DFT results

[TM] CuScSrSeTe2 (Cmcm, #63) (remark: doubtful: it includes the strain energy of another functional's geometry): formation energy = -1.3 eV per atom
[DFT-PBEsol] Mo2TaS6 (Cm, #8), nanosheet, 1 layer thick (remark: doubtful: it includes the strain energy of another functional's geometry): formation energy = -1.0 eV per atom
[DFT-r2SCAN] ZnCuScMg (F-43m, #216): formation energy = -0.3 eV per atom
[DFT-r2SCAN] AlNi5Pt6 (C2/m, #12) (remark: doubtful: it includes the strain energy of another functional's geometry): formation energy = -0.3 eV per atom
[BEEF-vdW] HfTaV2Ge2 (Cmcm) (remark: doubtful: it includes the strain energy of another functional's geometry): formation energy = -0.5 eV per atom
[DFT-PBEsol] wolframite-type ferrous molybdate (P2/c, #13): formation energy = -1.7 eV per atom [experiment: FeMoO4 (phase not stated): formation enthalpy = -257 kcal/mol (298 K)]
[HSE06+D3(BJ)] ordered GaSe0.75S0.25 (Cm, #8): formation energy = -0.7 eV per atom
[DFT (LDA)] Ga2PdPtCa (P4/nmm, #129) (remark: doubtful: it includes the strain energy of another functional's geometry): formation energy = -0.8 eV per atom
[AM05] Zn7BeTe8 (Amm2, #38) (remark: doubtful: it includes the strain energy of another functional's geometry): formation energy = -0.4 eV per atom
[DFT-r2SCAN] Ag5HfMg4 (P4/mmm, #123): formation energy = -0.1 eV per atom
[DFT (LDA)] GaPdLa2 (P4/mmm, #123) (remark: doubtful: it includes the strain energy of another functional's geometry): formation energy = -0.6 eV per atom
[WC] GaAl2BN4 (I-4) (remark: doubtful: it includes the strain energy of another functional's geometry): formation energy = -1.0 eV per atom
[DFT-HSE06] CdTlRbSe2 (C2/m, #12) (remark: doubtful: it includes the strain energy of another functional's geometry): formation energy = -0.8 eV per atom
[DFT (LDA)] VCrTlI6 (P312, #149) (remark: doubtful: it includes the strain energy of another functional's geometry): formation energy = -0.8 eV per atom
[DFT-PBEsol] MnCo2 (Cmcm): formation energy = 0.0 eV per atom
[SOGGA] GaAgMg2Se4 (I-42m, #121): formation energy = -0.8 eV per atom
[DFT-HSE06] ordered Ta0.75Nb0.25Pt3 (Fmm2, #42) (remark: doubtful: it includes the strain energy of another functional's geometry): formation energy = -0.9 eV per atom
[AM05] WIr2Co (Ama2) (remark: doubtful: it includes the strain energy of another functional's geometry): formation energy = -0.3 eV per atom
[DFT-r2SCAN] ZnMg2S2Se (Cmc21, #36): formation energy = -1.4 eV per atom
[BLYP] Zr2HfO (C2, #5) (remark: doubtful: it includes the strain energy of another functional's geometry): formation energy = -1.4 eV per atom
[vdW-DF2] InMgCa (P-62m, #189) (remark: doubtful: it includes the strain energy of another functional's geometry): formation energy = -0.3 eV per atom
[mBEEF] Mg2TeCl2 (R-3m, #166) (remark: doubtful: it includes the strain energy of another functional's geometry): formation energy = -1.5 eV per atom
[DFT-PBEsol] B-divanadium pentoxide: formation energy = -2.2 eV per atom [experiment: V2O5 (Pmmn): formation enthalpy = -370.6 kcal/mol (298.15 K)]
[DFT (LDA)] Ni3Fe2Hf (Imm2, #44) (remark: doubtful: it includes the strain energy of another functional's geometry): formation energy = -0.2 eV per atom